Simulation summary

[HSE06 on r2SCAN+rVV10 geometries] antipolar Pbca Hf0.5Zr0.5O2 co-doped with 12.5% La and 6.25% Ti on the cation sublattice and charge-compensated by 3.12% vacancies on the O sublattice, σ = 0, single SQS configuration, Hf13Zr13La4Ti2O62 (remark: not checked against measurements): energy difference from the polar Pca2_1 phase, E − E(Pca2_1) = -12.1 meV per formula unit
[ωB97M-V with measured sublimation enthalpies and rev-vdW-DF2's formation energy of the solid] reaction Mo(N(CH3)2)4(g) + 4 SiH3Cl(g) → MoSi2(s) + 4 CH3NCH2(g) + 2 SiCl2(g) + 8 H2(g) (remark: this method missed its lab check): ΔHr at 298 K = 2.92 eV